short-circuited CoSi2/o-Hf0.5Zr0.5O2/CoSi2 heterostructure (polar Pca2_1 phase, Si-terminated electrodes, all layers (001)-oriented), 8 cation planes thick, ordered alloy, fluorite-type CoSi2 strained to fit the film, abrupt single-domain model, polarization counted from cubic fluorite, with 1 O removed for each outermost cation at its top interface, polarized toward the top interface, planes counted from the interface that the polarization points away from by r2SCAN+rVV10 (remark: not checked against measurements; the electrode is strained by up to 5.1%) → out-of-plane polar cation-anion offset in cation plane 2 0.24 Å, out-of-plane polar cation-anion offset in cation plane 3 0.25 Å, out-of-plane polar cation-anion offset in cation plane 4 0.24 Å, out-of-plane polar cation-anion offset in cation plane 5 0.24 Å, out-of-plane polar cation-anion offset in cation plane 6 0.24 Å, out-of-plane polar cation-anion offset in cation plane 7 0.22 Å